Simulation summary

Calculations on GaAl₄N₂As₃ (I4̄m2, no. 119) with PET-OMat-S (machine-learned potential) yield a shear modulus (Hill average) of 52.40 GPa, a Young's modulus (Hill average) of 132.6 GPa, an elastic constant C11 of 171.4 GPa, an elastic constant C12 of 46.31 GPa, an elastic constant C13 of 75.07 GPa and an elastic constant C33 of 117.5 GPa.
With PBEsol, we obtain for PbCdSn₂Se₄ (C2/m, no. 12) a shear modulus (Hill average) of 23.53 GPa, a Young's modulus (Hill average) of 61.98 GPa, a Poisson's ratio (Hill average) of 0.317, a longitudinal speed of sound in a polycrystal of 3.545 km/s and a transverse speed of sound in a polycrystal of 1.836 km/s.